Computed values

Q: What does PET-OMat-S (machine-learned potential) give for a 2D sheet of CuSnO$_2$ (+1.6% uniaxial strain along a shortest lattice vector, other dimensions held)?
A: The energy relative to the unstrained cell is 1.915 meV/atom and the uniaxial stress, positive in tension is 1.015 N/m.

Task: estimate the LDA result for TaNaSO$_2$ (space group P4/mmm) (+1% biaxial strain in the (110) plane).
Answer: energy relative to the unstrained cell 2.299 meV/atom and mean in-plane stress, positive in tension 2.619 GPa

Q: What does MACE-MPA-0 (machine-learned potential) give for Pd$_3$Gd (space group Pm$\bar{3}$m) (-0.8% biaxial strain in the (110) plane)?
A: The energy relative to the unstrained cell is 1.424 meV/atom and the mean in-plane stress, positive in tension is -1.572 GPa.

Q: What does SevenNet-l3i5+D3(BJ) (machine-learned potential) give for ordered Ta$_{1.5}$Nb$_{1.5}$Br$_8$ (space group Cm) (+1% biaxial strain in the (001) plane, other dimensions held)?
A: The energy relative to the unstrained cell is 1.986 meV/atom and the mean in-plane stress, positive in tension is 1.211 GPa.

Q: What does GGA-PBEsol give for ordered W$_{0.5}$Mo$_{0.5}$O$_3$ (space group P4cc) (+2% biaxial strain in the (110) plane, other dimensions held)?
A: The energy relative to the unstrained cell is 7.856 meV/atom and the mean in-plane stress, positive in tension is 4.363 GPa.

Q: What does PET-MAD-S 1.6 (machine-learned potential) give for MoGeSi (space group I4mm) (+2% biaxial strain in the (001) plane)?
A: The energy relative to the unstrained cell is 15.05 meV/atom and the mean in-plane stress, positive in tension is 8.448 GPa.

Q: What does optB88-vdW give for MoSeTe (space group P$\bar{6}$m2) (+1.5% uniaxial strain along [1-100])?
A: The energy relative to the unstrained cell is 2.039 meV/atom and the uniaxial stress, positive in tension is 1.810 GPa.

Task: estimate the LDA (VWN) result for Zr$_3$N (space group R$\bar{3}$c) (-0.75% biaxial strain in the (0001) plane) (remark: doubtful: it includes the strain energy of another functional's geometry).
Answer: energy relative to the unstrained cell -1.486 meV/atom

Q: What does rev-vdW-DF2 give for Sn$_2$Sb$_2$Te$_5$ (space group R3m) (+2% biaxial strain in the (0001) plane)?
A: The energy relative to the unstrained cell is 4.862 meV/atom and the mean in-plane stress, positive in tension is 1.146 GPa.

Task: estimate the GGA-PBEsol result for ordered Ge$_{1.5}$Si$_{1.5}$N$_4$ (space group P$\bar{6}$) (-0.5% uniaxial strain along [0001]).
Answer: energy relative to the unstrained cell 0.370 meV/atom and uniaxial stress, positive in tension -2.166 GPa

Q: What does GGA-PBEsol give for Pb4SSe2Te (space group Cm) (+1.5% biaxial strain in the (100) plane)?
A: The energy relative to the unstrained cell is 2.688 meV/atom and the mean in-plane stress, positive in tension is 1.002 GPa.

Q: What does SevenNet-l3i5 (machine-learned potential) give for Al$_2$CTe (space group R3m) (-2% uniaxial strain along [1-100])?
A: The energy relative to the unstrained cell is 2.549 meV/atom and the uniaxial stress, positive in tension is -2.178 GPa.